DFT results

Crystal, System, Theory, Remark, Surface-normal component of the infrared intensity per cell [km/mol]
hydroxylated (-111)-oriented monoclinic HfO2 surface with 2.3 × 10¹⁴ terminal and 2.3 × 10¹⁴ bridging OH per cm², "band of the antisymmetric Mo-C stretch of C bonded to Mo and O (mixed with the skeletal bend at Hf bonded to seven O; the higher in wavenumber of 2 such; 2 modes per cell) at the reacting site after the step Mo(CO)6 → Mo(CO)5* + CO, 1.3 nm² cell", r²SCAN+rVV10, not checked against measurements; the product may have lower forms, 3.8